First-principles data

## LiSbSr(010) surface (space group No. 62), 7.1 Å thick
PBE0@PBE results
ionization potential: 4.04 eV

## 2H-CSi(101̄0) surface (space group No. 186), 10.7 Å slab, dangling bonds saturated with H
HSE06@PBE results
electron affinity: 1.79 eV

## Ruddlesden–Popper Li₂Nb₂O₇Sr (space group No. 63), point defect F_O (site 1 of 4), substituted fraction x = 1/14
HSE06 hybrid DFT results
remark: doubtful
net spin moment of the cell: 0.000 μB
largest spin moment on one atom: 0.000 μB

## C₃Hf₂N₃Ti₄ (space group No. 5), point defect S_N (site 2 of 3), substituted fraction x = 1/9
r2SCAN+D3(BJ)-ATM results
density of states within about 0.4 eV of the Fermi level: 0.303 states/eV per atom

## KGaF4 (space group I-4m2), (100) surface, 7.4 Å film
HSE06 hybrid DFT results
ionization potential: 10.27 eV

## MgZnSSe (space group P3m1)
r2SCAN+rVV10 results
volume: 22.5 Å³/atom

## CoO₃Ti(0001) surface (space group No. 148), 13.8 Å thick
DFT (PBEsol) results
magnetic moment: 0.60 μB/atom

## tetradymite (Bi₂STe₂), 2D sheet, 1L nanosheet
PBE+D3(BJ) results
electron affinity: 4.41 eV